DFT results

1. Ta3TiMn8Al4 (space group Pm-3m): PBEsol energy of mixing ΔE_mix (reference states: TiMn2Al and TaMn2Al, both in space group Fm-3m) 0.763 meV per atom